Computed values

NiAs-type BiNi (P63/mmc, hexagonal) | DFT (PBEsol) (remark: not checked against measurements) | ballistic conductance per area (across the (0001) plane): 0.785 ×10¹⁵ S/m² | ballistic conductance per area (across the (10-10) plane): 0.903 ×10¹⁵ S/m² | ballistic conductance per area (across the (11-20) plane): 0.925 ×10¹⁵ S/m² | ballistic conductance per area (across the (10-11) plane): 0.859 ×10¹⁵ S/m² | ballistic conductance per area (mean over all planes): 0.858 ×10¹⁵ S/m²
orthorhombic RhYSi (Pnma, orthorhombic), structure optimized with r2SCAN, axes chosen so that c > a > b | r2SCAN meta-GGA | ballistic conductance per area (across the (111) plane): 0.378 ×10¹⁵ S/m²
orthorhombic Ru2Si (Pnma, orthorhombic) | r2SCAN meta-GGA (remark: not checked against measurements) | ballistic conductance per area (across the (111) plane): 0.636 ×10¹⁵ S/m² | ballistic conductance per area (mean over all planes): 0.605 ×10¹⁵ S/m²
rhombohedral Pd4La3 (R-3, rhombohedral), r2SCAN-relaxed structure | LAK | ballistic conductance per area (across the (0001) plane): 0.388 ×10¹⁵ S/m² | ballistic conductance per area (across the (10-10) plane): 0.253 ×10¹⁵ S/m² | ballistic conductance per area (across the (11-20) plane): 0.254 ×10¹⁵ S/m² | ballistic conductance per area (across the (10-11) plane): 0.365 ×10¹⁵ S/m²
orthorhombic CdPt2Sr2 (Immm, orthorhombic), structure optimized with r2SCAN, axes chosen so that c > b > a | r2SCAN meta-GGA | ballistic conductance per area (across the (111) plane): 0.504 ×10¹⁵ S/m²
tetragonal BeIr5Mg2B2 (P4/mbm, tetragonal), r2SCAN-relaxed structure | HSE06 hybrid DFT | ballistic conductance per area (across the (001) plane): 0.847 ×10¹⁵ S/m² | ballistic conductance per area (across the (100) plane): 0.391 ×10¹⁵ S/m² | ballistic conductance per area (across the (110) plane): 0.375 ×10¹⁵ S/m² | ballistic conductance per area (across the (101) plane): 0.822 ×10¹⁵ S/m² | ballistic conductance per area (across the (111) plane): 0.799 ×10¹⁵ S/m²
orthorhombic OsY3 (Pnma, orthorhombic), r2SCAN cell and atomic positions, with b > a > c | r2SCAN with spin–orbit coupling | ballistic conductance per area (across the (111) plane): 0.192 ×10¹⁵ S/m²
BaAu (Pnma), r2SCAN structure, axes b < c < a | LAK | ballistic conductance per area (across the (111) plane): 0.291 ×10¹⁵ S/m²
TaIr (Pmma), r2SCAN structure, axes b < c < a | r2SCAN with spin–orbit coupling | ballistic conductance per area (across the (001) plane): 0.687 ×10¹⁵ S/m² | ballistic conductance per area (across the (100) plane): 0.532 ×10¹⁵ S/m² | ballistic conductance per area (across the (010) plane): 0.953 ×10¹⁵ S/m² | ballistic conductance per area (across the (110) plane): 0.950 ×10¹⁵ S/m² | ballistic conductance per area (across the (101) plane): 0.678 ×10¹⁵ S/m² | ballistic conductance per area (across the (011) plane): 0.945 ×10¹⁵ S/m²
tetragonal WSi2 (I4/mmm, tetragonal), r2SCAN-relaxed structure | r2SCAN meta-GGA | ballistic conductance per area (across the (001) plane): 0.135 ×10¹⁵ S/m² | ballistic conductance per area (across the (100) plane): 0.129 ×10¹⁵ S/m² | ballistic conductance per area (across the (110) plane): 0.132 ×10¹⁵ S/m² | ballistic conductance per area (across the (101) plane): 0.146 ×10¹⁵ S/m² | ballistic conductance per area (across the (111) plane): 0.140 ×10¹⁵ S/m²
MnP-type MoAs (Pnma), r2SCAN structure, axes b < a < c | r2SCAN with spin–orbit coupling | ballistic conductance per area (across the (001) plane): 0.304 ×10¹⁵ S/m² | ballistic conductance per area (across the (100) plane): 0.442 ×10¹⁵ S/m² | ballistic conductance per area (across the (010) plane): 0.404 ×10¹⁵ S/m² | ballistic conductance per area (across the (110) plane): 0.416 ×10¹⁵ S/m² | ballistic conductance per area (across the (101) plane): 0.386 ×10¹⁵ S/m² | ballistic conductance per area (across the (011) plane): 0.390 ×10¹⁵ S/m²
Al6Re (Cmcm) | TASK (remark: not checked against measurements) | ballistic conductance per area (across the (111) plane): 0.253 ×10¹⁵ S/m² | ballistic conductance per area (mean over all planes): 0.257 ×10¹⁵ S/m²